Simulation summary

B3LYP-D4/C-PCM predicts that the first intermediate in the aqueous cleavage of the Si-O bond of Si(OH)3-OH by water (4 further explicit waters, in pure water, associative path; at this point: adduct) has a d(Si–O) for the bond to the leaving group of 1.779 Å. B3LYP-D4/C-PCM gives the third intermediate in the aqueous cleavage of the Si-O bond of SiF3-OSiH3 (a cluster model of SiO2) by OH⁻ (4 further explicit waters, etchant at 1 mol/L, associative path; at this point: adduct) a d(Si–O) for the bond to the leaving group of 1.817 Å. B3LYP-D4/C-PCM gives the fourth transition state in the aqueous cleavage of the Si-O bond of Si(OSiH3)2(O⁻)-OSiH3 (a cluster model of SiO2 in an alkali) by acid hydrolysis with H3O⁺ (3 further explicit waters, etchant at 1 mol/L, associative path; at this point: Si-O breaks) a d(Si–O) for the bond to the leaving group of 2.306 Å and an imaginary frequency (absolute value) of 122 cm^-1. B3LYP-D4/C-PCM gives the first transition state in the aqueous cleavage of the Si-O bond of SiF3-OSn(OH)3 (a cluster model of a silicate of Sn) by water (helped by H3PO4) (3 further explicit waters, etchant at 1 mol/L, associative path; at this point: Si-O forms) a d(Si–O) for the bond to the leaving group of 1.580 Å, an imaginary frequency (absolute value) of 175 cm^-1, a Si-O distance (forming bond) of 2.261 Å and a ∠(incoming group···central atom–leaving group) of 81 degrees. B3LYP-D4/C-PCM predicts that the second intermediate in the aqueous cleavage of the Si-O bond of Si(OH)3-OAs(OH)2 (a cluster model of arsenic-doped oxide) by HF with HCl (3 further explicit waters, etchant at 1 mol/L, its parts already together, associative path; at this point: adduct) has a d(Si–O) for the bond to the leaving group of 1.733 Å, a new Si–F bond length of 1.691 Å and an angle subtended at the central atom by the added group and the leaving group of 90 degrees. B3LYP-D4/C-PCM predicts that the first intermediate of Si–O bond scission in SiF3-OSiH3 (SiO2 cluster model) by HF in water (2 further explicit waters, etchant at 1 mol/L, associative path; at this point: adduct) has a d(Si–O) for the bond to the leaving group of 1.678 Å. B3LYP-D4/C-PCM gives the second transition state in the aqueous cleavage of the Si-O bond of Si(OSiH3)(OH)2-OH (a cluster model of SiO2) by HF2⁻ with NH4⁺ (3 further explicit waters, etchant at 1 mol/L, its parts already together, associative path; at this point: H transfer) (remark: the vibrations don't confirm a saddle) a d(Si–O) for the bond to the leaving group of 1.679 Å and an imaginary frequency (absolute value) of 17 cm^-1. B3LYP-D4/C-PCM gives the second transition state in the aqueous cleavage of the Si-O bond of Si(OH)3-OB(OH)2 (a cluster model of borosilicate glass) by two HF (3 further explicit waters, etchant at 1 mol/L, its parts already together, associative path; at this point: H transfer) a d(Si–O) for the bond to the leaving group of 1.840 Å and an imaginary frequency (absolute value) of 528 cm^-1. B3LYP-D4/C-PCM gives the intermediate in the aqueous cleavage of the Si-O bond of Si(CH3)2(OH)-OSiH3 (a cluster model of a low-k organosilicate) by F⁻ with NH4⁺ (3 further explicit waters, etchant at 1 mol/L, its parts already together, associative path; at this point: adduct) a d(Si–O) for the bond to the leaving group of 1.795 Å, a new Si–F bond length of 1.913 Å and an angle subtended at the central atom by the added group and the leaving group of 173 degrees. B3LYP-D4/C-PCM predicts that the second intermediate in the aqueous cleavage of the Si-O bond of Si(OH)3-OAs(OH)2 (a cluster model of arsenic-doped oxide) by two HF (3 further explicit waters, etchant at 1 mol/L, its parts already together, associative path; at this point: adduct) has a d(Si–O) for the bond to the leaving group of 1.851 Å, a new Si–F bond length of 1.708 Å and an angle subtended at the central atom by the added group and the leaving group of 178 degrees. ωB97X-D3(BJ) predicts that the transition state of the gas-phase ligand exchange Ta(CH3O)5 + SiH2Cl2 → Ta(CH3O)4Cl + SiH2ClOCH3 (singlet path, step 2 of 2) has a r(Si–O) for the bond made in the reaction of 1.81 Å and a Si-O Mayer bond order (bond formed by the reaction) of 0.68. B3LYP-D4/C-PCM predicts that the first intermediate in the aqueous cleavage of the Si-O bond of Si(OSiH3)F2-OSiH3 (a cluster model of SiO2) by F⁻ (1 further explicit water, etchant at 1 mol/L, associative path; at this point: adduct) has a d(Si–O) for the bond to the leaving group of 1.656 Å.